GGA-PBE run on Bi2Au4Ba (R-3m) finished: ΔHf = -0.26 eV/atom
LDA run on Mn3SnO (R-3m) (remark: doubtful: it includes the strain energy of another functional's geometry) finished: ΔHf = -0.23 eV/atom
MACE-MPA-0 (machine-learned potential) run on TiZrCa2O6 (P4/mmm) finished: cell volume per atom = 13.1 Å³ per atom
PBE+SOC run on hexagonal niobium diboride finished: density of states N(E) averaged over approximately EF ± 0.2 eV = 0.345 states/eV per atom, Fermi-surface average of vF = 8.103 10⁵ m/s
PET-MAD-S 1.6 (machine-learned potential) run on In3ScN4 (Pm-3m) finished: lowest optical-branch frequency at the BZ center (negative for an imaginary mode) = 129.0 cm-1
GFN1-xTB (tight binding) run on CaF2-type nickel disilicide, (001) in-plane biaxial strain of +1.5%, no out-of-plane cell relaxation (remark: without LO-TO splitting) finished: highest-frequency Γ mode without LO–TO splitting = 176 cm-1
rVV10 run on MnCl2 (manganese chloride) (C2/m) finished: cell volume per atom = 22.7 Å³ per atom
GGA-PBE run on Zr3HfS8 (P-43m) (remark: doubtful) finished: hole conductivity effective mass (directional harmonic mean) = 0.676 m_e
GGA-PBEsol run on Sn8AgAu (C222) finished: density of states N(E) averaged over approximately EF ± 0.2 eV = 0.462 states/eV per atom
GGA-PBE run on V2SnPbH2 (Pmm2) finished: net magnetic moment μ = 0.60 μB/atom
PBE0@PBE run on Sn2CaBaO6 (P4/mmm) finished: theoretical Eg = 3.20 eV
PET-MAD-S 1.6 (machine-learned potential) run on sinoite (disilicon dinitride oxide), (001) in-plane biaxial strain of -2.4%, no out-of-plane cell relaxation finished: strain energy per atom = 13.25 meV/atom, direction-averaged in-plane stress σip (positive for tension) = -7.131 GPa
GGA-PBEsol run on Na5NiSO2 (P4/mmm), +2% biaxial strain in the (100) plane finished: density of states N(E) averaged over approximately EF ± 0.2 eV = 0.612 states/eV per atom, degree of spin polarisation around EF = -100 %, max. atomic spin moment ms = 0.786 μB, strain energy per atom = 4.283 meV/atom, direction-averaged in-plane stress σip (positive for tension) = 1.857 GPa
GGA-PBEsol run on BiSb3SeTe5, atomically thin sheet finished: lowest optical-branch frequency at the BZ center (negative for an imaginary mode) = 33.72 cm-1
MACE-MPA-0+D3(BJ) (machine-learned potential) run on BiNbO4 (bismuth niobate) (P-4m2) finished: lowest optical-branch frequency at the BZ center (negative for an imaginary mode) = -125.8 cm-1
LDA run on TiTaNbC3 (P3m1) finished: density of states N(E) averaged over approximately EF ± 0.2 eV = 0.319 states/eV per atom